We ran PBEsol on wurtzite ZnO with Se on 4.17% of the anion sites (stress-free, Zn48O46Se2 cell) (remark: not checked against measurements) and found that its open-circuit longitudinal sound velocity along the c axis is 6.28 km s⁻¹.